Compound; System; Functional; Remark; Change in adsorption energy relative to the clean surface (positive = weaker binding) [eV]
H atom adsorbed on Ru(0001) at a H precoverage of 7.5 nm⁻²; 1.59 nm² surface supercell; optB88-vdW//rev-vdW-DF2; "the same calculation in rev-vdW-DF2 missed its lab check on clean surfaces; the clean surface's cell may differ in width"; 0.05